Calculated properties

When ordered CdSe₀.₂₅Te₀.₇₅ (P4̄m2) is calculated with HSE06@PBE, the calculated energy gap is 1.35 eV.
When Pb2SnTiO6 (P4mm) is calculated with DFT (PBEsol) (remark: without LO-TO splitting), the ω_max(Γ) is 730 cm-1.